Computed values

[rev-vdW-DF2] Si(100)-(2×1)-Br phase with all dimers doubly occupied as Br–Si–Si–Br, band of the Si-Br stretch of Br bonded to Si (mixed with the motion of the slab's own bonds; 8 modes per cell), lateral cell size 1.2 nm²: average length of the bonds undergoing the stretching vibration = 2.239 Å
[rev-vdW-DF2] chlorinated α-Al2O3(0001), with 5.1 terminal Cl and 5.1 bridging OH per nm², band of the antisymmetric Al-O stretch of OH bonded to three Al (mixed with the skeletal bend at OH bonded to three Al; motion of the slab's own bonds; 7 modes per cell), lateral cell size 1.4 nm²: average length of the bonds undergoing the stretching vibration = 1.854 Å
[DFT-PBEsol] Q³ α-cristobalite SiO2(101) surface (4.9 SiOH nm⁻²), band of the symmetric Ga-C stretch of CH3 bonded to Ga (mixed with the motion of the slab's own bonds; 2 modes per cell) at the reacting site after the step O-H* + GaMe3 → O-GaMe2* + CH4, lateral cell size 1.6 nm² (remark: the product may have lower forms): average length of the bonds undergoing the stretching vibration = 1.941 Å
[DFT-PBEsol] β-Si3N4(0001) surface terminated with 6.0 NH2 and 6.0 NH per nm², band of the antisymmetric Si-N stretch of NH bonded to two Si (one mode per cell) at the reacting site after the step N-H* + SiMe2(NMe2)2 → N-SiMe(NMe2)2* + CH4, lateral cell size 1.5 nm² (remark: the product may have lower forms): average length of the bonds undergoing the stretching vibration = 1.737 Å
[DFT-PBEsol] hydroxylated (-111) face of monoclinic-phase HfO2 with singly coordinated OH at 2.3 nm⁻² and bridging OH at 2.3 nm⁻², band of the antisymmetric Hf-O stretch of O bonded to three Hf (mixed with the antisymmetric Hf-O stretch of O bonded to two Hf; one mode per cell) at the reacting site after the step O-H* + O-HfCl3* → (O)2HfCl2* + HCl (earlier: HfCl4 binds at O-H and loses Cl as HCl), lateral cell size 1.3 nm² (remark: the product may have lower forms): average length of the bonds undergoing the stretching vibration = 1.951 Å
[rev-vdW-DF2] AlN(10-10) fully covered with Al–NH2 and N–H groups (one adsorbate per top-layer Al or N), band of the Si-N stretch of NH bonded to Al and Si (mixed with the skeletal bend at Si bonded to three C and N; bend of NH bonded to three Al; one mode per cell) at the reacting site after the step N-H* + SiMe3(NMe2) → N-SiMe3* + HNMe2, lateral cell size 0.9 nm² (remark: the product may have lower forms): average length of the bonds undergoing the stretching vibration = 1.750 Å
[rev-vdW-DF2] Ge(100)-(2×1):H,OH (one of each per dimer, OH at the same end of every dimer in a row), band of the Ge-H stretch of GeH bonded to three Ge (one mode per cell) at the reacting site before the step O-H* + MoO2Cl2 → O-MoO2Cl* + HCl, lateral cell size 1.3 nm²: average length of the bonds undergoing the stretching vibration = 1.554 Å
[DFT-PBEsol] bare Ru(0001), band of the Ru-Mo stretch of Mo bonded to five F and three Ru (mixed with the skeletal bend at Mo bonded to five F and three Ru; motion of the slab's own bonds; one mode per cell) at the reacting site after the step MoF6 → MoF5* + F*, 1.0 nm² cell (remark: the product may have lower forms): average length of the bonds undergoing the stretching vibration = 2.282 Å
[DFT-PBEsol] Si0.5Ge0.5(001)-2×1:H (termination intact outside the reaction site), band of the symmetric Si-H stretch of SiH3 bonded to Si (2 modes per cell) at the reacting site after the step Si2H6(g) → SiH3* + SiH3* (at the two atoms of one dimer (bare Si and bare Si)), lateral cell size 2.5 nm² (remark: the product may have lower forms): average length of the bonds undergoing the stretching vibration = 1.501 Å